Task: estimate the r2SCAN+rVV10 result for the reaction O-H* + HfCl4 → O-HfCl3* + HCl at a full inhibitor layer of methanesulfonic acid (bound by MeSO3H + OH* → CH3SO3* + H2O; 3.4 per nm²) on amorphous SiO₂ with 4.1×10¹⁴ OH/cm² (cell footprint 1.45 nm²) (remark: one patch of a glass that a learned potential made; the slab has a lower form).
Answer: H–Cl distance of the forming or breaking bond in the activated complex 1.32 Å, Hf–O distance of the forming or breaking bond in the activated complex 2.16 Å, O–H distance of the forming or breaking bond in the activated complex 1.76 Å and Hf–Cl distance of the forming or breaking bond in the activated complex 2.80 Å

Task: estimate the r2SCAN+rVV10 result for the reaction O-H* + MoO2Cl2 → O-MoO2Cl* + HCl at a full inhibitor layer of tris(dimethylamino)(methyl)silane (bound by SiMe(NMe2)3 + H* → SiC5H15N2* + C2H7N; 1.8 per nm²) on amorphous Al₂O₃ with 7.2×10¹⁴ OH/cm² (cell footprint 1.11 nm²) (remark: one patch of a glass that a learned potential made; other bonds change too; the slab has a lower form).
Answer: H–Cl distance of the forming or breaking bond in the activated complex 1.45 Å, Mo–O distance of the forming or breaking bond in the activated complex 1.92 Å, O–H distance of the forming or breaking bond in the activated complex 1.34 Å and Mo–Cl distance of the forming or breaking bond in the activated complex 2.82 Å